ScZrInGa in P4mm was studied in optB88-vdW (remark: doubtful: it includes the strain energy of another functional's geometry), where its E_f equals -0.46 eV atom⁻¹.

PbZn3SSe3 in P3m1 was studied in MACE-MPA-0 (machine-learned potential), where its E_f equals -0.62 eV atom⁻¹.

Sn2CGe in I-42d was studied in PET-OMAD-S (machine-learned potential), where its E_f equals 0.50 eV atom⁻¹.

Rh2Al2Sn in P-3m1 was studied in GGA-PBEsol, where its E_f equals -0.65 eV atom⁻¹.